Simulation summary

crystal	symmetry	theory	energy of mixing from Co2AlSi and Fe2AlSi in the Fm-3m structure [meV/atom]	Poisson's ratio (Hill average)	longitudinal speed of sound in a polycrystal [km/s]	transverse speed of sound in a polycrystal [km/s]	elastic Debye temperature [K]
FeCo5Al3Si3	No. 44	DFT (PBEsol)	-5.088	0.297	7.397	3.978	599.8